Simulation summary

reduced-density amorphous InGaZnO4 (ρ = 5.53 g cm⁻³), Ga atom (bonded to 4 O; 3.92 Å from the defect) at interstitial H (charge +1; as a hydroxyl; nearest metals Ga at 2.4 Å, Ga at 2.5 Å, In at 2.7 Å, Ga at 2.8 Å and In at 3.5 Å); r2SCAN (remark: such values missed their lab check; a learned potential made the glass); C_Q (e²qQ/h) of ⁷¹Ga -21.3 MHz; EFG tensor asymmetry 0.18
glassy Ga2O3, Ga atom (bonded to 5 O at 1.88 to 2.06 Å), quenched sample no. 4, free of defects; r2SCAN (remark: such values missed their lab check; a learned potential made the glass); C_Q (e²qQ/h) of ⁷¹Ga 17.1 MHz; EFG tensor asymmetry 0.79
amorphous In-Ga-Zn-O (In:Ga:Zn = 2:1:1), Ga atom (bonded to 4 O at 1.82 to 1.91 Å) (the lower in coupling of 2 such), quenched sample no. 1, free of defects; HSE06 on r²SCAN geometries (remark: such values missed their lab check; a learned potential made the glass); C_Q (e²qQ/h) of ⁷¹Ga 20.5 MHz
amorphous In-Ga-Zn oxide (In:Ga:Zn = 1:3:2), Ga atom (bonded to 4 O at 1.82 to 1.89 Å), defect-free, quenched sample 3; LAK on r²SCAN geometries (remark: such values missed their lab check; a learned potential made the glass); C_Q (e²qQ/h) of ⁷¹Ga -17.6 MHz
amorphous In-Ga-O with In:Ga = 1:5, Ga atom (bonded to 5 O; 3.97 Å from the defect) at an O vacancy holding one H (charge -1; as H on metal; the missing O was bonded to 3 Ga; nearest metals Ga at 1.6 Å, In at 1.8 Å, Ga at 2.1 Å, Ga at 3.1 Å and Ga at 3.4 Å); HSE06 on r²SCAN geometries (remark: such values missed their lab check; a learned potential made the glass; metals trap two of the electrons, and in HSE06 such forms are almost never as stable as charge +1); C_Q (e²qQ/h) of ⁷¹Ga 18.5 MHz